Calculated properties

Formula, Symmetry, System, Functional, Remark, Result
gas-phase dissociative electron attachment e⁻ + GaCl2(iPr-amd) → GaCl2⁻ + iPr-amd, -, "iPr-amd: N,N'-diisopropylacetamidinato", B2GP-PLYP-D3(BJ)//ωB97X-D3(BJ), not checked against measurements, thermochemical threshold at 0 K 1.49 eV
amorphous In-Ga-Zn oxide (In:Ga:Zn = 1:3:2), -, "Ga atom (bonded to 5 O; 3.73 Å from the defect) at an O vacancy with one H 2.5 Å away (charge -1; as H on metal; the missing O was bonded to 2 In, 1 Ga and 1 Zn; the metals nearest to the vacant site are In at 1.8 Å, In at 1.9 Å, Ga at 2.3 Å, Zn at 2.5 Å and Zn at 3.7 Å)", r²SCAN, "not checked against measurements; a learned potential made the glass; metals trap two of the electrons, and in HSE06 such forms are almost never as stable as charge +1; without the cell's charged background, about 0.2 eV higher per unit of positive charge; with the core hole its sign may differ", "initial-state contribution to the Ga 1s binding energy shift from the average over Ga atoms in the defect-free film 0.39 eV; Ga 1s binding energy shift in the initial-state approximation, relative to the same atom without the defect 0.05 eV"
hexagonal La2O3, -, "N–N defect pair (N_O–N_O), charge +1, spin 1/2, on the O site with 6 La at a mean 2.73 Å and the O site with 4 La at a mean 2.39 Å, about Cs symmetry, nucleus: La with 2 N at 2.34 to 2.70 Å and 5 O at 2.35 to 3.01 Å, 2.7 Å from the atom with the most spin, mean of 2 alike", r²SCAN on HSE06 geometries, this charge is never the stable one; the isotropic part lacks core polarization, ¹³⁹La isotropic hyperfine coupling constant 1.12 MHz; anisotropic HF constant b of ¹³⁹La (defined by A∥ = a + 2b) 5.11 MHz
the reaction HI* → H* + I* on Rh(111) precovered with 11.9 F per nm², -, 1.01 nm² cell, rev-vdW-DF2, "this method missed its lab check on clean surfaces' barriers; no saddle, as the path falls straight to the products", "highest energy on the proposed pathway, referenced to products adsorbed on separate slabs 0.64 eV"
amorphous WO3, -, "reaction W-O + HF → W-F + H-O of one molecule with one W-O bond, at one 1.94 Å bond picked as typical, with the attacked W bonded to 6 O, and the leaving O to 2 W at an angle of 121° to the bond, with the molecule beside it, before it reacts", r²SCAN+rVV10, "a learned potential made the glass; its cells are open ones, with large voids", net charge on the attacked W by Bader partitioning 3.04 e; Bader charge on the leaving O atom -1.02 e; Bader effective charge of the F atom originating from the molecule -0.78 e; transferred-H Bader charge 0.76 e
NbC, Fm-3m, "B interstitial defect (B_i), most stable site, B next to 3 C and 1 Nb, B taken from B2H6 with release of H2", RPBE on rescaled r²SCAN geometries, "not checked against measurements; the defect's cell may have distorted, which slightly raises its energy", solution energy E_sol excluding zero-point energy 3.24 eV; impurity solution energy after r2SCAN zero-point correction 2.94 eV
ruthenium interstitial in amorphous Sc2O3, -, Fermi level at mid-gap, r²SCAN, not checked against measurements; a learned potential made the glass, most stable charge state 2 e
"polar orthorhombic (Pca2_1) ZrO2, Ca on 3.12% of cation sites, compensating O vacancies on 1.56% of O sites, uncompensated O vacancies on 3.12% of O sites", -, "stress-free, one quasi-random Zr31CaO61 cell, uniform polarization reversal with oxygen crossing the cation planes, through Pbcm", DFT-LDA, the same calculation in r2SCAN+rVV10 missed its lab check; real films switch at far lower fields, "forward-switching intrinsic E_c, from the steepest gradient of the energy–polarization path 13.3 MV/cm; E_c (intrinsic, max. path slope, backward) 12.5 MV/cm"